Calculated properties

The (110) surface of LaBiO2Te [Cmcm] was studied in r²SCAN, where its surface formation energy equals 0.54 J/m².
Within r²SCAN, an O4PtSn(1 0 0) slab [P2/c] is found to have a surface formation energy of 1.79 J/m².
Within r2SCAN+rVV10, a F3N(02-21) slab [R3m] is found to have a surface formation energy of 0.07 J/m².
The (110) surface of CsZnGaTe3 [C2/c] was studied in r²SCAN, where its surface formation energy equals 0.26 J/m².
a C40 Si2Ta(21-31) slab was studied in r2SCAN+rVV10, where its surface formation energy equals 2.55 J/m².
a CaDy2N6Ta2W(0 1 1) slab [C222_1] was studied in r²SCAN, where its surface formation energy equals 2.07 J/m².
an As2BeSi(0 1 0) slab [Pmc2_1] was studied in r²SCAN, where its surface formation energy equals 0.53 J/m².
The (102) surface of LiGeNbO5 [Pnma] was studied in r2SCAN+rVV10, where its surface formation energy equals 1.13 J/m².
an Au2Na4O(0 0 1) slab [P4/nmm] was studied in r²SCAN, where its surface formation energy equals 0.40 J/m².
Within r²SCAN, an AuCu2(0 1 0) slab [Cmmm] is found to have a surface formation energy of 1.18 J/m².
an O2Pd(1 1 1) slab [Pbcn] was studied in r2SCAN+rVV10, where its surface formation energy equals 1.72 J/m².
a CaGa4O7(1 0 0) slab [C2/c] was studied in r²SCAN, where its surface formation energy equals 1.22 J/m².
an Ir2Se4Zn(1 1 1) slab [Fd-3m] (alternate slab termination) was studied in r2SCAN+rVV10 (remark: may be polar), where its surface formation energy equals 1.20 J/m².
Within r²SCAN, an O4PY(0 3 1) slab [P2_1/c] is found to have a surface formation energy of 0.81 J/m².
a Pd2SSe2(0 0 1) slab [Pmmn] was studied in r2SCAN+rVV10, where its surface formation energy equals 0.17 J/m².
a PdS3Si(2 0 -1) slab [C2/m] was studied in r2SCAN+rVV10, where its surface formation energy equals 0.17 J/m².
an AlMg2NaSe4(1 1 0) slab [Pmn2_1] was studied in r²SCAN, where its surface formation energy equals 0.40 J/m².
Within r²SCAN, a C2Mo3(1 0 0) slab [Fddd] is found to have a surface formation energy of 1.70 J/m².
a Fe4Si2Tm(1 2 1) slab [Pnnm] was studied in r²SCAN, where its surface formation energy equals 2.05 J/m².
Within r²SCAN, a B2Fe5Si(1 0 5) slab [I4/mcm] is found to have a surface formation energy of 2.51 J/m².
Within r²SCAN, a HfNiTa(3 1 0) slab [P4/mbm] (nonmagnetic calculation) is found to have a surface formation energy of 2.45 J/m².
a Ba3CaS3Te2(10-10) slab [P6_3/m] was studied in r2SCAN+rVV10, where its surface formation energy equals 0.39 J/m².
Within r2SCAN+rVV10, a BiGa3InKNa3Sb15(0 0 1) slab [Pm] is found to have a surface formation energy of 0.47 J/m².
The (130) surface of alpha-NbO2 [I41/a] was studied in r²SCAN, where its surface formation energy equals 1.25 J/m².
Within r²SCAN, a NNb(11-20) slab [P-62m] is found to have a surface formation energy of 2.82 J/m².
a BaBi2Mg2(1 0 2) slab [Pnma] was studied in r²SCAN, where its surface formation energy equals 0.54 J/m².
Within r2SCAN+U, a Nb6O14TiV4(1 0 -1) slab [C2/c] is found to have a surface formation energy of 1.79 J/m².
Within r²SCAN, an AlIr4Zn3(2 1 1) slab [Im-3m] is found to have a surface formation energy of 2.40 J/m².
an Au2Zn3(0 0 1) slab [Cmcm] was studied in r2SCAN+rVV10, where its surface formation energy equals 1.07 J/m².
The (20-1) surface of Sr4Ge3N2 [P21/m] was studied in r2SCAN+rVV10, where its surface formation energy equals 0.92 J/m².
an AsCd4P3(1 1 1) slab [P2_1] was studied in r2SCAN+rVV10, where its surface formation energy equals 0.72 J/m².
a Cl2Hg(0 1 2) slab [Pnnm] was studied in r²SCAN, where its surface formation energy equals 0.07 J/m².